At the rev-vdW-DF2 level, the band of the wag of PH2 bonded to Si (one mode per cell) at the reacting site after the step PH3(g) → PH2* + H* (at two neighbouring top atoms (bare Si and bare Si)) on Si(111) with adsorbed H covering the rest of the surface (cell area 1.2 nm²) (remark: the product may have lower forms) shows an ω_harm of 625 cm-1.
At the r²SCAN+rVV10 level, the band of the O-H stretch of hydrogen-bonded OH bonded to Si (the 3rd highest in wavenumber of 3 such; one mode per cell) at the reacting site after the step O-H* + SiMe2(NMe2)2 → O-SiMe(NMe2)2* + CH4 on amorphous SiO2 with 4.1 OH per nm² (1.5 nm² cell) (remark: such values missed their lab check in r2SCAN+rVV10; one small patch, and a learned potential made the glass; the product may have lower forms) shows an ω_harm of 2836 cm-1 and a harmonic freq. (deuterated, H → D) of 2084 cm-1.